Calculated properties

Task: estimate the GGA-PBEsol result for a substitutional Hf impurity at the Ag site in chalcopyrite AgInTe<sub>2</sub> (1/10 substitution) (remark: doubtful).
Answer: substitution energy 1.3 eV

Task: estimate the HSE06 result for a substitutional Mn impurity at the Ir site in yttrium iridium silicide (Y<sub>2</sub>IrSi<sub>2</sub>) (C2/m) (1/6 substitution) (remark: doubtful: it includes the strain energy of another functional's geometry).
Answer: substitution energy 3.5 eV